Benchmark for MgCl2·H2O (Pnma)

### Formation energy
| source | value | notes |
|---|---|---|
| DFT-HSE06 | -1.576 eV/atom | calculated |
| DFT-PBEsol | -1.559 eV/atom | calculated |
| DFT-r2SCAN | -1.652 eV/atom | calculated |
| MACE-MPA-0+D3(BJ) (machine-learned potential) | -1.7 eV/atom | calculated |
| r2SCAN+rVV10 | -1.698 eV/atom | calculated |
| experiment | -231.15 kcal/mol for MgCl2(H2O), or -1.6706 eV/atom | formation enthalpy |